Formula, Symmetry, System, Theory, Remark, Result
beta-gallium oxide, -, "vanadium atom occupying a gallium lattice site, minimum-energy configuration at every charge state", DFT-HSE06, the supercell may bias an open shell's anisotropy; its two charges lie on unlike sites or axes; not checked against measurements, ε(+2/+1) − E_VBM at ΔV/V = -1.5% (hydrostatic) 1.759 eV; ε(+2/+1) − E_VBM at ΔV/V = +1.5% (hydrostatic) 1.871 eV; (+2/+1) charge transition level above the VBM at -2% biaxial strain in the (001) plane 1.688 eV; (+2/+1) charge transition level above the VBM at +2% biaxial strain in the (001) plane 1.873 eV; ε(+2/+1) − E_VBM under [100] uniaxial stress at -1% strain 1.775 eV; ε(+2/+1) − E_VBM under [100] uniaxial stress at +1% strain 1.855 eV
wurtzite aluminum nitride, P6_3mc, "(Mg_Al + Ca_Al) complex, minimum-energy configuration at every charge state", DFT-HSE06, the spin is unsure; its two charges lie on unlike sites or axes; not checked against measurements, "ε(0/-1) − E_VBM at ΔV/V = -1.5% (hydrostatic) 0.917 eV; ε(0/-1) − E_VBM at ΔV/V = +1.5% (hydrostatic) 0.919 eV; (0/-1) charge transition level above the VBM at -2% biaxial strain in the (001) plane 1.172 eV; (0/-1) charge transition level above the VBM at +2% biaxial strain in the (001) plane 0.694 eV; CTL (0/-1) from the valence band edge at -1% strain, [100] uniaxial loading, most favourable orientation 0.967 eV; CTL (0/-1) from the valence band edge at +1% strain, [100] uniaxial loading, most favourable orientation 0.877 eV"
cubic Y2O3, Ia-3, "Al on Y's site next to Al on Y's site, in its lowest form at each charge", DFT-HSE06, "the supercell may bias an open shell's anisotropy; unreliable, as a carrier is only weakly bound; it may have changed its form; not checked against measurements", "ε(0/-1) − E_VBM at ΔV/V = -1.5% (hydrostatic) 5.266 eV; charge transition level ε(0/-1) relative to the VBM at -2% biaxial strain in the (001) plane, most favorable defect orientation 5.264 eV; CTL (0/-1) from the valence band edge at -1% strain, [110] uniaxial loading, most favourable orientation 5.238 eV"
rhombohedral LaAlO3, R-3c, "N on O's site next to Si on Al's site, in its lowest form at each charge", DFT-HSE06, "rough, as the host's stress is far from linear; the supercell may bias an open shell's anisotropy; not checked against measurements", "ε(+4/+1) − E_VBM at ΔV/V = -1.5% (hydrostatic) 1.148 eV; ε(+4/+1) − E_VBM at ΔV/V = +1.5% (hydrostatic) 1.366 eV; (+4/+1) charge transition level above the VBM at +2% biaxial strain in the (001) plane 1.407 eV; CTL (+4/+1) from the valence band edge at -1% strain, [100] uniaxial loading, most favourable orientation 1.160 eV"
alpha-quartz silica, -, "(S_O + Ge_Si) complex, minimum-energy configuration at every charge state", DFT-HSE06, the supercell may bias an open shell's anisotropy; not checked against measurements, "ε(+1/0) − E_VBM at ΔV/V = -1.5% (hydrostatic) 1.315 eV; ε(+1/0) − E_VBM at ΔV/V = +1.5% (hydrostatic) 1.245 eV; (+1/0) charge transition level above the VBM at -2% biaxial strain in the (001) plane 1.371 eV; (+1/0) charge transition level above the VBM at +2% biaxial strain in the (001) plane 1.168 eV; CTL (+1/0) from the valence band edge at -1% strain, [100] uniaxial loading, most favourable orientation 1.306 eV; CTL (+1/0) from the valence band edge at +1% strain, [100] uniaxial loading, most favourable orientation 1.253 eV"
zincblende aluminum arsenide, -, "(H_i + V_Al) complex, minimum-energy configuration at every charge state", DFT-HSE06, the spin is unsure; not checked against measurements, "ε(0/-1) − E_VBM at ΔV/V = -1.5% (hydrostatic) 0.669 eV; ε(0/-1) − E_VBM at ΔV/V = +1.5% (hydrostatic) 0.694 eV; charge transition level ε(0/-1) relative to the VBM at +2% biaxial strain in the (001) plane, most favorable defect orientation 0.578 eV; CTL (0/-1) from the valence band edge at -1% strain, [110] uniaxial loading, most favourable orientation 0.617 eV; CTL (0/-1) from the valence band edge at +1% strain, [110] uniaxial loading, most favourable orientation 0.654 eV"
alpha-Al2O3, R-3c, "C on O's site next to interstitial Cu, in its lowest form at each charge", DFT-HSE06, the spin is unsure; the supercell may bias an open shell's anisotropy; not checked against measurements, "ε(+1/0) − E_VBM at ΔV/V = -1.5% (hydrostatic) 3.612 eV; ε(+1/0) − E_VBM at ΔV/V = +1.5% (hydrostatic) 3.571 eV; (+1/0) charge transition level above the VBM at -2% biaxial strain in the (001) plane 3.663 eV; (+1/0) charge transition level above the VBM at +2% biaxial strain in the (001) plane 3.325 eV; CTL (+1/0) from the valence band edge at -1% strain, [100] uniaxial loading, most favourable orientation 3.591 eV; CTL (+1/0) from the valence band edge at +1% strain, [100] uniaxial loading, most favourable orientation 3.532 eV"
carbon, Fd-3m, "(V_C + S_C) complex, minimum-energy configuration at every charge state", DFT-HSE06, -, "ε(0/-1) − E_VBM at ΔV/V = -1.5% (hydrostatic) 3.777 eV; ε(0/-1) − E_VBM at ΔV/V = +1.5% (hydrostatic) 3.627 eV; charge transition level ε(0/-1) relative to the VBM at -2% biaxial strain in the (001) plane, most favorable defect orientation 3.727 eV; charge transition level ε(0/-1) relative to the VBM at +2% biaxial strain in the (001) plane, most favorable defect orientation 3.266 eV; CTL (0/-1) from the valence band edge at -1% strain, [110] uniaxial loading, most favourable orientation 3.734 eV; CTL (0/-1) from the valence band edge at +1% strain, [110] uniaxial loading, most favourable orientation 3.629 eV"
hexagonal gallium nitride, -, "(H_i + Mn_Ga) complex, minimum-energy configuration at every charge state", DFT-HSE06, not checked against measurements, "ε(+1/0) − E_VBM at ΔV/V = -1.5% (hydrostatic) 1.153 eV; ε(+1/0) − E_VBM at ΔV/V = +1.5% (hydrostatic) 1.081 eV; (+1/0) charge transition level above the VBM at -2% biaxial strain in the (001) plane 1.200 eV; (+1/0) charge transition level above the VBM at +2% biaxial strain in the (001) plane 0.890 eV; CTL (+1/0) from the valence band edge at -1% strain, [100] uniaxial loading, most favourable orientation 1.122 eV; CTL (+1/0) from the valence band edge at +1% strain, [100] uniaxial loading, most favourable orientation 1.110 eV"
α-quartz germanium dioxide, -, "(V_O + Al_Ge) complex, minimum-energy configuration at every charge state", DFT-HSE06, the pair may not be bound; the supercell may bias an open shell's anisotropy; not checked against measurements, "ε(0/-1) − E_VBM at ΔV/V = -1.5% (hydrostatic) 3.601 eV; ε(0/-1) − E_VBM at ΔV/V = +1.5% (hydrostatic) 3.632 eV; (0/-1) charge transition level above the VBM at -2% biaxial strain in the (001) plane 3.589 eV; (0/-1) charge transition level above the VBM at +2% biaxial strain in the (001) plane 3.631 eV; CTL (0/-1) from the valence band edge at -1% strain, [100] uniaxial loading, most favourable orientation 3.635 eV; CTL (0/-1) from the valence band edge at +1% strain, [100] uniaxial loading, most favourable orientation 3.636 eV"